When SnInCo2Ir2Hf2 [No. 115] is calculated with PET-OMat-S (machine-learned potential), the formation energy from the elements is -0.5 eV per atom.